DFT results

Sc4SbBi3 (P2/c, #13), Pb_{Sc} (next to 5 Bi and 1 Sb), with 4.17% lead; DFT-r2SCAN; lattice constant a 7.359 Å; lattice constant b 8.496 Å; lattice constant c 7.357 Å; mean distance from the doped site to its 6 nearest neighbours 3.124 Å; change in volume per atom 1.477 %
SbGaO2S (P4mm); DFT-PBEsol; lattice constant a 3.722 Å; lattice constant c 5.531 Å; density 5.539 g/cm³; mean distance to the nearest neighbour 2.097 Å; mean distance from S to its nearest neighbour 2.213 Å
MgCdHf2Pt3 (Pm, #6); AM05; computed band gap 0.00 eV
Sr3In2P4 (Pnnm, #58), (001) face, film thickness 6.4 Å; r²SCAN+D4; surface energy 1.00 J/m²
Ba3Sc2WO9 (P-3m1, #164), neutral Sc_{i}, 30-atom simulation cell; DFT-HSE06; computed widest gap near the Fermi level 2.454 eV; computed gap between filled and empty levels 0.000 eV
HfPd2Te6 (P-3m1), I substituting for Te (site 2 of 3), 1 in 24; optB88-vdW; density of states within about 0.4 eV of the Fermi level 0.466 states/eV per atom
W3Te4 (R-3, #148), (0001) face, film thickness 7.8 Å; SOGGA (remark: doubtful); work function 4.46 eV
HfAuAl (P-6m2), (11-20) surface, 11.0 Å film; MS1; density of states within about 0.2 eV of the Fermi level 0.709 states/eV per atom